DFT results

We ran r²SCAN molecular dynamics on one impact of a neutral 5 eV H atom on pristine molybdenum (110) surface (incident along the normal, aimed at a point 0.1 Å from the highest Mo atom, on a line that passes 0.10 Å from Mo at the top and 1.47 Å from Mo 2.1 Å below the top, slab at 0 K, depths below the host's highest atom, negative above it) (remark: one trajectory, not a mean; leaves out the loss to the electrons, which may be larger) and found that its kinetic energy of the slab (at 0.3 fs) is 0.00 eV, its kinetic energy of the slab (at 2.1 fs) is 0.00 eV, its kinetic energy of the slab (at 3.8 fs) is 0.00 eV, its kinetic energy of the slab (at 5.9 fs) is 0.06 eV, its kinetic energy of the slab (at 6.8 fs) is 0.18 eV and its kinetic energy of the slab (at 8.7 fs) is 0.23 eV.

When one impact of a neutral 25 eV Ar atom on rearranged form of amorphous Si3N4 with F and NH (incident along the normal, on a line that passes 0.33 Å from H 1.0 Å below the top and 0.78 Å from N 1.8 Å below the top, slab at 0 K, depths below the host's highest atom, negative above it) is calculated with r²SCAN molecular dynamics (remark: the total energy wasn't well conserved; one trajectory, not a mean; a learned potential made the glass), the kinetic energy of the slab (at 37.5 fs) is 8.11 eV, the kinetic energy of the slab (at 49.7 fs) is 10.99 eV, the kinetic energy of the slab (at 82 fs) is 7.87 eV, the kinetic energy of the slab (at 161.3 fs) is 9.21 eV, the kinetic energy of the slab (at 227.8 fs) is 8.93 eV and the kinetic energy of the slab (at 271.7 fs) is 8.08 eV.

When one impact of a neutral 48 eV Ar atom on (0001) graphite surface (incident along the normal, on a line that passes 0.08 Å from C at the top and 1.36 Å from C at the top, slab at 0 K, depths below the host's highest atom, negative above it) is calculated with r²SCAN molecular dynamics (remark: one trajectory, not a mean), the kinetic energy of the slab (at 0.9 fs) is 0.00 eV, the kinetic energy of the slab (at 5.1 fs) is 0.00 eV, the kinetic energy of the slab (at 9.4 fs) is 0.03 eV, the kinetic energy of the slab (at 14 fs) is 0.86 eV, the kinetic energy of the slab (at 18.3 fs) is 7.73 eV and the kinetic energy of the slab (at 20.5 fs) is 16.18 eV.

We ran r²SCAN molecular dynamics on one impact of a neutral 6.8 eV Xe atom on pristine platinum (111) surface (incident at 30° from the normal, on a line that passes 1.18 Å from Pt at the top and 1.58 Å from Pt at the top, slab at 0 K, depths below the host's highest atom, negative above it) (remark: one trajectory, not a mean) and found that its kinetic energy of the slab (at 369.2 fs) is 2.03 eV.

We ran r²SCAN molecular dynamics on one impact of a neutral 15 eV He atom on pristine tungsten (100) surface (incident along the normal, on a line that passes 0.70 Å from W at the top and 1.57 Å from W 1.5 Å below the top, slab at 0 K, depths below the host's highest atom, negative above it) (remark: one trajectory, not a mean) and found that its kinetic energy of the slab (at 16.6 fs) is 0.58 eV, its kinetic energy of the slab (at 24.4 fs) is 0.55 eV, its kinetic energy of the slab (at 32 fs) is 0.46 eV, its kinetic energy of the slab (at 42 fs) is 0.33 eV, its kinetic energy of the slab (at 49.4 fs) is 0.25 eV and its kinetic energy of the slab (at 89.4 fs) is 0.24 eV.

When one impact of a neutral 50 eV Ar atom on pristine copper (111) surface (incident along the normal, aimed at a point 0.1 Å from the highest Cu atom, on a line that passes 0.10 Å from Cu at the top and 1.36 Å from Cu 2.1 Å below the top, slab at 0 K, depths below the host's highest atom, negative above it) is calculated with r²SCAN molecular dynamics (remark: one trajectory, not a mean), the kinetic energy of the slab (at 31.4 fs) is 33.60 eV, the kinetic energy of the slab (at 44.1 fs) is 34.39 eV, the kinetic energy of the slab (at 58.1 fs) is 23.90 eV, the kinetic energy of the slab (at 70.9 fs) is 25.95 eV, the kinetic energy of the slab (at 83.8 fs) is 22.89 eV and the kinetic energy of the slab (at 124.9 fs) is 13.52 eV.

We ran r²SCAN molecular dynamics on one impact of a neutral 25 eV Ar atom on Si(100)-(2×1), with one F on each dimer atom (incident along the normal, aimed at a point 0.1 Å from the highest Si atom, on a line that passes 0.59 Å from F 1.5 Å above the top and 0.10 Å from Si at the top, slab at 0 K, depths below the host's highest atom, negative above it) (remark: one trajectory, not a mean) and found that its kinetic energy of the slab (at 1.2 fs) is 0.00 eV, its kinetic energy of the slab (at 7.1 fs) is 0.00 eV, its kinetic energy of the slab (at 13.1 fs) is 0.07 eV, its kinetic energy of the slab (at 19.7 fs) is 3.11 eV, its kinetic energy of the slab (at 21.3 fs) is 5.33 eV and its kinetic energy of the slab (at 30.3 fs) is 16.30 eV.

We ran r²SCAN molecular dynamics on one impact of a neutral 15 eV Ar atom on rearranged form of amorphous SiO2 with F (incident along the normal, on a line that passes 0.56 Å from F 1.4 Å below the top and 0.92 Å from Si 2.3 Å below the top, slab at 0 K, depths below the host's highest atom, negative above it) (remark: the total energy wasn't well conserved; one trajectory, not a mean; a learned potential made the glass) and found that its kinetic energy of the slab (at 72.4 fs) is 4.60 eV, its kinetic energy of the slab (at 98.1 fs) is 6.40 eV, its kinetic energy of the slab (at 218.1 fs) is 4.21 eV, its kinetic energy of the slab (at 344.1 fs) is 5.07 eV, its kinetic energy of the slab (at 470.1 fs) is 3.04 eV and its kinetic energy of the slab (at 596.1 fs) is 2.54 eV.